Within DFT-PBEsol, a slab model of the (11-20) surface of SrRh<sub>2</sub>Zn (ca. 11 Å thick, in the ordered crystal's own setting, outermost Rh sites occupied by Ir) is found to have a work function of 4.0 eV.
A (001) slab of orthorhombic Ti<sub>2</sub>TaSi<sub>6</sub> in C222, No. 21 (thickness t = 19.6 Å) was studied in r2SCAN+SOC, where its work function equals 3.8 eV.
The (010) surface of Sc2CoSiGe in C2/m (3.9 Å film) was studied in DFT (LDA), where its work function equals 4.0 eV.
The (001) surface of V3Cr2 in I4/mmm (7.3 Å film) was studied in optB86b-vdW, where its work function equals 4.2 eV.
Within DFT-HSE06, a slab model of the (100) surface of TiPt<sub>3</sub> (approx. thickness 8 Å, Ir instead of the outermost Pt) (remark: doubtful: this k-mesh is coarse for a metal) is found to have a work function of 4.6 eV.
A two-dimensional structure of monoclinic Hf<sub>2</sub>Ti<sub>2</sub>Se<sub>7</sub>Te in Pm, No. 6 (number of layers: 2) was studied in rVV10, where its work function equals 5.3 eV.
A (110) slab of tetragonal Hf<sub>2</sub>NbAg in P4/mmm, No. 123 (thickness t = 9.5 Å) was studied in HISS, where its work function equals 4.2 eV.
A slab model of the (110) surface of ScSbSe (~11 Å thick, indexed on the ordered crystal's axes) was studied in DFT-PBEsol, where its work function equals 3.8 eV.
A (10-10) slab of trigonal Sc<sub>3</sub>Ir<sub>2</sub>Co in P-3m1, No. 164 (thickness t = 11.6 Å) was studied in DFT-r2SCAN (remark: doubtful), where its work function equals 3.4 eV.
A (001) slab of monoclinic Ti<sub>2</sub>NiAs in P2<sub>1</sub>/m, No. 11 (thickness t = 13.1 Å) was studied in SCAN+rVV10, where its work function equals 3.5 eV.
The (110) surface of SrCu3Ge2 in C2/m (7.8 Å film) was studied in DFT-r2SCAN, where its work function equals 3.4 eV.
Within HISS, a slab model of the (100) surface of Ti<sub>2</sub>Nb<sub>3</sub>Ru<sub>5</sub> (thickness ≈ 13 Å, indexed as {211} in the underlying cubic cell, Al substituted for the outermost Ru) is found to have a work function of 4.4 eV.
A (11-20) slab of rhombohedral La<sub>6</sub>NbO<sub>12</sub> in R-3, No. 148 (thickness t = 10.2 Å) was studied in DFT-r2SCAN, where its work function equals 4.1 eV.
The (11-20) surface of BaPd2Au in R-3m (11.6 Å film) was studied in SCAN+rVV10, where its work function equals 3.7 eV.
Within DFT-PBEsol, a (10-10) slab of trigonal Ca<sub>2</sub>MgAg<sub>3</sub> in P-3m1, No. 164 (thickness t = 8.7 Å) is found to have a work function of 3.3 eV.
Within rVV10, a two-dimensional structure of monoclinic Zr<sub>2</sub>VTe<sub>6</sub> in C2/m, No. 12 (1 layer thick) is found to have a work function of 5.1 eV.
A (110) slab of cubic SrCaPtAu in F-43m, No. 216 (thickness t = 10.2 Å) was studied in DFT-PBEsol, where its work function equals 2.5 eV.
Within DFT-PBEsol, the (101) surface of Ir3Si in I4/mcm (4.4 Å film) is found to have a work function of 5.2 eV.
A (101) slab of tetragonal Ti<sub>2</sub>Fe in I4/mmm, No. 139 (thickness t = 8.4 Å) was studied in DFT (LDA), where its work function equals 3.5 eV.
Within DFT-HSE06, a (101) slab of tetragonal Ba<sub>5</sub>Mg<sub>4</sub>Ga in P4/mmm, No. 123 (thickness t = 8.1 Å) is found to have a work function of 2.7 eV.
A (0001) film of Sc2Ni6Si (about 11 Å thick (on the ordered crystal's own axes), with Pt for the outermost Ni) was studied in DFT-HSE06, where its work function equals 4.6 eV.
A (010) slab of orthorhombic Ti<sub>3</sub>MoCo<sub>2</sub>Si<sub>3</sub> in Amm2, No. 38 (thickness t = 5.4 Å) was studied in r2SCAN+rVV10, where its work function equals 4.0 eV.
Within DFT-HSE06, a (11-20) slab of hexagonal MgZnIn in P-6m2, No. 187 (thickness t = 9.3 Å) is found to have a work function of 4.1 eV.
Within r2SCAN+rVV10, a two-dimensional structure of tetragonal Ni<sub>5</sub>AsTe<sub>2</sub> in I4/mmm, No. 139 (number of layers: 3) is found to have a work function of 4.3 eV.
Within r2SCAN+SOC, a (10-10) slab of hexagonal Mg<sub>3</sub>Y<sub>3</sub>PtSi<sub>2</sub> in P-62m, No. 189 (thickness t = 6.2 Å) is found to have a work function of 3.0 eV.
Within r2SCAN+rVV10, a (100) slab of orthorhombic InAu<sub>2</sub>Sb in Pmmn, No. 59 (thickness t = 8.8 Å) is found to have a work function of 4.5 eV.
Within DFT-PBEsol, a (110) slab of monoclinic Pd<sub>2</sub>NiAu<sub>3</sub>Sn<sub>6</sub> in C2/m, No. 12 (thickness t = 4.0 Å) is found to have a work function of 4.2 eV.
A slab model of the (111) surface of TaH<sub>2</sub> (approx. thickness 10 Å, Cl instead of the outermost H) was studied in HSE12, where its work function equals 3.6 eV.
A (11-20) slab of rhombohedral MnFe<sub>3</sub>Ni in R3m, No. 160 (thickness t = 4.8 Å) was studied in HSE12s (remark: doubtful), where its work function equals 3.7 eV.
Within DFT-r2SCAN, the (001) surface of YbB12 in Fm-3m (11.2 Å film) is found to have a work function of 5.1 eV. Measurements on YbB12 (phase not stated) find a work function of 4.2 eV (compact sample, effective value at 1900 K, thermionic emission).
The point defect As<sub>S</sub> (site 2 of 2) in a sheet of Mo<sub>2</sub>S<sub>2</sub>SeTe (As doping level: 12.5%) was studied in DFT-PBEsol (remark: doubtful), where its work function equals 5.0 eV.
A (11-20) slab of hcp Sn in P6<sub>3</sub>/mmc, No. 194 (thickness t = 11.8 Å) was studied in rVV10, where its work function equals 4.2 eV. Measurements on Sn (phase not stated) find a work function of 4.42 eV (relatively uncertain value, contact potential difference).